DFT results

Within AM05, KMgRbSe₄Zn₂ [Cm, no. 8] (remark: doubtful: it includes the strain energy of another functional's geometry) is found to have a ΔE_mix vs. C2/m Rb₂MgZn₂Se₄ and C2/m K₂MgZn₂Se₄ of 1.598 meV atom⁻¹.